Calculated properties

The reaction (O)2Sn(NMe2)2* + H2O → (O)2Sn(NMe2)(OH)* + HNMe2 (co-reactant's ligand exchange; following O-H* + Sn(NMe2)4 → O-Sn(NMe2)3* + HNMe2 and then O-H* + O-Sn(NMe2)3* → (O)2Sn(NMe2)2* + HNMe2; the grafted Sn is bonded to two O of the surface) on amorphous SiO2 with 4.1 OH per nm² (1.45 nm² cell) was studied in r2SCAN+rVV10 (remark: one patch of a glass that a learned potential made), where its highest occupied level of the slab (before the step, relative to vacuum) equals -5.63 eV, its lowest unoccupied level of the slab (before the step, relative to vacuum) equals -2.36 eV and its change in the cell's outward dipole (at the transition state, from the surface before the step) equals -0.21 e Å.